alpha-Al$_2$O$_3$ (space group R$\bar{3}$c), technetium incorporated on the aluminum sublattice, charge -1, spin 1/2, about C3 symmetry, nucleus: Tc with 6 O at 2.07 to 2.10 Å, part of the defect and with the most spin; PBEsol on HSE06 geometries (remark: not checked against measurements); quadrupole coupling constant C$_Q$ of ⁹⁹Tc -49.7 MHz